{"compound": "PbSiGe2", "space_group": "C2/m, #12", "system": "+1% strain applied along the [010] axis", "method": "r²SCAN", "min. optical phonon freq. at Γ (imag. as negative) [1/cm]": 34.18}
{"compound": "Ga2SiSe", "space_group": "I-42d, #122", "method": "TM", "remark": "doubtful: the cell isn't fully relaxed", "electron effective mass [m0]": 0.19}
{"compound": "TiNbV2N4", "space_group": "P3m1, #156", "method": "PBEsol", "bulk modulus [GPa]": 266}
{"compound": "CoBi2O6", "space_group": "P-31m, #162", "system": "+0.8% strain applied along the [0001] axis", "method": "r2SCAN+rVV10", "total magnetic moment per atom [μ_B/atom]": 0.34}
{"compound": "AgAu2Al", "space_group": "Cm", "method": "HSE06", "remark": "doubtful: it includes the strain energy of another functional's geometry", "heat of formation [eV per atom]": -0.22}
{"compound": "Cd3HgSe4", "space_group": "R3m", "method": "mBEEF", "heat of formation [eV per atom]": -0.57}
{"compound": "Ir2Ni", "space_group": "P-3m1, #164", "method": "HSE06", "volume [A^3/atom]": 13.4}
{"compound": "MgTiZn", "space_group": "P4/nmm, #129", "method": "HISS+SOC", "density of states within about 0.2 eV of the Fermi energy [states/eV per atom]": 0.427}
{"compound": "Sc2CF2", "space_group": "R-3m, #166", "method": "HSE06+D3(BJ)", "volume [A^3/atom]": 12.7}
{"compound": "SrYAuSTe2", "space_group": "Cmcm", "system": "on the lattice of SrLaAuSTe2", "method": "PBEsol", "remark": "without LO-TO splitting", "top zone-centre optical mode [1/cm]": 209}
{"compound": "Zr5Te", "space_group": "C2/m, #12", "method": "rev-vdW-DF2", "density of states within about 0.2 eV of the Fermi energy [states/eV per atom]": 1.057}
{"compound": "TiNbGeC", "space_group": "P63mc, #186", "method": "PET-MAD-S 1.6 (machine-learned potential)", "min. optical phonon freq. at Γ (imag. as negative) [1/cm]": 93.01}
{"compound": "LaYCu2O6", "space_group": "R32, #155", "method": "MACE-MPA-0 (machine-learned potential)", "heat of formation [eV per atom]": -2.13}
{"compound": "Ba2SrPbTe2S2", "space_group": "P2/m, #10", "method": "vdW-DF-cx", "remark": "doubtful", "electron effective mass [m0]": 0.28}
{"compound": "ordered Zr0.25Ti0.75C", "space_group": "Cmmm, #65", "method": "MACE-MPA-0 (machine-learned potential)", "volume [A^3/atom]": 11.0}
{"compound": "BaSnF6", "space_group": "Fm-3m, #225", "method": "HSE06", "computed min. direct gap [eV]": 8.164}